{"compound": "methylated a-SiO2 slab modeling SiOCH, bearing 2.8 Si-CH3 groups and 1.4 OH groups per nm²", "system": "reaction OH* + OctPO3H2 → C8H18O3P* + H2O (OctPO3H2 = octylphosphonic acid), 2.90 nm² supercell", "method": "r2SCAN+rVV10", "remark": "one patch of a glass that a learned potential made; the slab may have a lower form", "H-O distance at the transition state (a bond that the reaction forms) [Å]": 1.00, "Si-O distance at the transition state (a bond that the reaction forms) [Å]": 1.68, "O-H distance at the transition state (a bond that the reaction breaks) [Å]": 1.61, "Si-O distance at the transition state (a bond that the reaction breaks) [Å]": 2.24, "lower bound on the transition state's imaginary frequency [cm-1]": 104, "zero-point correction to the transition-state energy (relative to the separated reactants) [eV]": 0.09}
{"compound": "amorphous InGaZnO4 (cooled at 3 K/ps)", "system": "Ga atom (bonded to 4 O; 3.17 Å from the defect) at an O vacancy holding two H (charge 0; as two H on metals; the missing O was bonded to 1 In, 1 Ga and 2 Zn; nearest metals Ga at 1.9 Å, Zn at 2.2 Å, In at 2.4 Å, Zn at 2.5 Å and Ga at 3.5 Å)", "method": "LAK on r2SCAN geometries", "remark": "such values missed their lab check; a learned potential made the glass", "quadrupole coupling C_Q of ⁷¹Ga [MHz]": 13.3}
{"compound": "bare Ru(0001)", "system": "ordered monolayer of the thiol C6H6S (R-SH → RS* + ½ H2, R = phenyl)", "method": "rev-vdW-DF2", "remark": "not checked against measurements; a small difference, which magnifies errors", "reaction energy per added molecule (on going from 3.17 to 3.97 per nm², negative if favourable) [eV]": -1.2, "reaction energy per added molecule (on going from 3.97 to 4.54 per nm², negative if favourable) [eV]": -2.3}